DFT results

r2SCAN meta-GGA predicts that intergranular diffusion of Nb along the Σ5 (210)[001] symmetrical tilt boundary in fcc Ir (remark: this method missed its lab check; may depend on the cell's width) has an Em of the Nb–vacancy complex on Ir sites, ∥ [12̄0] of 2.03 eV.